Computed values

IrPdCuGa (space group F-43m), under biaxial strain of +1% in the (001) plane by WC => D(E) averaged from about 0.2 eV below to about 0.2 eV above EF 0.357 states/eV per atom, mean carrier speed at the Fermi energy 5.597 10⁵ m/s